FeIr₂Rh in I4̄m2, no. 119, at 6 GPa / HISS / magnetic moment 1.00 μB/atom
EuSrSb2As2 in Pm / r2SCAN / volume 28.0 Å³/atom
CsLi₂RhCl₆ in R3̄, no. 148, at 6 GPa / r2SCAN / volume 22.4 Å³/atom
BaAgI₅Br in P1, no. 1 / HSE06 (remark: without LO-TO splitting) / highest zone-center phonon 166 cm-1
ZrNiGeSi in Pmn2₁, no. 31 / PET-OMat-S (machine-learned potential) / lowest optical phonon at the zone centre (negative if imaginary) 54.50 cm⁻¹
Cs₂NaInBr₄ in P2/m, no. 10, on the lattice of Cs2NaInI4 / PBEsol (remark: without LO-TO splitting) / highest zone-center phonon 92 cm-1
FrAlS₂ in C2/c, no. 15 / PET-MAD-S 1.6+D3(BJ) (machine-learned potential) / volume 32.2 Å³/atom
Al₃GaS₄Se₂ in Cm, no. 8 / vdW-DF3-opt1 / computed band gap 2.35 eV
AgCuMgSnTe4 in I-4, +2% uniaxial strain along [001], other dimensions held / MACE-MPA-0 (machine-learned potential) / energy relative to the unstrained cell 1.837 meV/atom / uniaxial stress, positive in tension 0.893 GPa
KAgC₂N₂ in C2/m, no. 12 / r2SCAN / static dielectric constant 3.5
ordered In₀.₅Al₀.₅N in P3m1, no. 156, +1.5% uniaxial strain along [0001], other dimensions held / HSE06@PBE / computed band gap 1.90 eV [observed: In0.5Al0.5N (alloy, wurtzite, P63mc): optical gap 2.56 eV (film, sputtered on sapphire, degenerate n-type 10^20-10^21 cm-3, Burstein-Moss shifted)]
Os2AlInO8 in P-1 / optPBE-vdW / magnetic moment 0.13 μB/atom
TaGe in Cmmm, no. 65 / r2SCAN / density 11.58 g/cm³ / mean distance to the nearest neighbour 2.707 Å / lattice constant a 4.640 Å / lattice constant b 11.27 Å / lattice constant c 2.782 Å / mean distance from the Ta site to its 4 nearest neighbours 2.707 Å
MgCu₂SiTe₃Se in Cm, no. 8 / r2SCAN / lattice constant a 8.515 Å / lattice constant b 8.529 Å / lattice constant c 7.133 Å / density 5.075 g/cm³ / mean distance to the nearest neighbour 2.471 Å / β of the conventional cell 125.9 °
AgAlSnS₄ in I4̄, no. 82 / MACE-MPA-0 (machine-learned potential) / formation energy -0.59 eV/atom
Sr3Cr2O6 in I4/mmm / PET-OMat-S (machine-learned potential) / bulk modulus 113 GPa
Ga5AlN6 in Cmmm / HSE06 / electron effective mass 0.25 m_e
Sc₂InAlN₄ in P3m1, no. 156 / PET-OMAD-S (machine-learned potential) / lowest optical phonon at the zone centre (negative if imaginary) 76.73 cm⁻¹
V₅RhGa₂ in P4̄m2, no. 115 / r²SCAN+SOC / formation energy -0.40 eV/atom
Fe₂Al₃ in I4/mmm, no. 139 / PBEsol+DMFT / largest lasting moment of a d shell in the paramagnet 0.295 μB / largest instantaneous moment of a d shell 1.624 μB / mass enhancement of the quasiparticles 1.435
Cu₃PO₄ in P3̄m1, no. 164 / r2SCAN (remark: doubtful: it includes the strain energy of another functional's geometry) / formation energy -1.26 eV/atom
2H-MoTe₂ in P6₃/mmc, no. 194, -1% uniaxial strain along [11-20] / RS-DDH / computed band gap 1.05 eV [observed: unstrained MoTe2 (P63/mmc): band gap 1.0 eV (single crystal, resistivity versus temperature)]
Ag2ZnI4 in I-4 / GFN1-xTB (tight binding) / hole mass (harmonic mean over directions) 1.079 m_e / shear modulus (Hill average) 7.25 GPa / Young's modulus (Hill average) 18.31 GPa / elastic constant C11 21.06 GPa / elastic constant C12 12.29 GPa
InSb / PBE0 / computed band gap 0.91 eV [observed: band gap 0.17 eV (ZnS type, 298 K)]